hybrid DFT (HSE06) gives Fe$_2$MoS$_8$W$_5$ [P1] (remark: doubtful: it includes the strain energy of another functional's geometry) an energy of mixing from Mo3FeS4 and W3FeS4 in the P-1 structure of -5.079 meV/atom.